Compound  Space group  System  Functional  Remark  Result
Co3ZnGa2  P4/mmm, #123  -  GGA-PBEsol  -  elastic stiffness coefficient c33 276.6 GPa; elastic stiffness coefficient c44 132.1 GPa; Poisson's ratio (Hill) 0.288; polycrystalline longitudinal sound velocity 5.923 km/s; transverse elastic wave velocity in the polycrystal 3.232 km/s; θ_D from elastic constants 477.2 K
Ba2TlNbO6  R-3, #148  point defect H_i^×, 30-atom cell, μ_i = μ_i(pure element)  SOGGA11  doubtful: it includes the strain energy of another functional's geometry  formation energy 1.2 eV
ordered K0.5Na0.5AlGe  P4mm, #99  point defect Si_Ge (site 2 of 2), x_Si = 25%  HSE  -  calculated HOMO-LUMO gap 0.000 eV
Bi2In2Sb2Te9  Cm, #8  -  rVV10  -  enthalpy of formation -0.2 eV per atom
Ti4CuZn(110) surface  P4/mmm, #123  8.2 Å slab  HSE  doubtful: it includes the strain energy of another functional's geometry  surface formation energy 2.2 J m-2
SrSnP2O8  P-3, #147  point defect H_i^×, 36-atom cell, μ_i = μ_i(pure element)  N12  doubtful  formation energy 0.7 eV
Au6Cu5  Immm, #71  -  MACE-MPA-0 (machine-learned potential)  -  enthalpy of formation 0.0 eV per atom
ordered Hf0.5Zr0.25Ti0.25Se2  P2, #3  ultrathin sheet, 1 layer thick  DFT-LDA  -  calculated E_gap 0.2 eV
CaPb2  Pnma, #62  -  MS-PBEl  doubtful: it includes the strain energy of another functional's geometry  enthalpy of formation -0.4 eV per atom
SnPtS2Te2(010) surface  Imm2, #44  7.8 Å slab  WC  -  calculated smallest direct gap 0.487 eV
ZnGa2SnN4  Pmm2  neutral N interstitial, 32-atom cell, from the pure elements  SevenNet-l3i5 (machine-learned potential)  -  formation energy 2.3 eV
AgIn5(010) surface  Cmmm, #65  6.5 Å slab  HSE  -  calculated E_gap 0.0 eV
CaCu2Si  P63/mmc  Ag substituting for Cu, 1 in 16  r²SCAN  doubtful  average DOS within approximately ±0.4 eV of the Fermi level 0.315 states/eV per atom
NaBa4CuC2O10  I-42m, #121  point defect V_O^× (site 1 of 3), 36 atoms/cell  r2SCAN+rVV10  -  calculated HOMO-LUMO gap 0.846 eV
Ca2NiWO6  P21/c, #14  point defect Mn_Ni, 1 out of 4  HSE  -  length of lattice vector a 5.403 angstrom; b lattice parameter 5.576 angstrom; length of lattice vector c 9.387 angstrom; average bond length at the dopant site (6 nearest neighbors) 2.131 angstrom; per-atom volume change ΔV/V_0 1.219 %
Ba2NiP  R3m, #160  point defect Sr_Ba (site 2 of 2), 1 out of 14  PET-MAD-S 1.6 (machine-learned potential)  -  energy of substitution 0.0 eV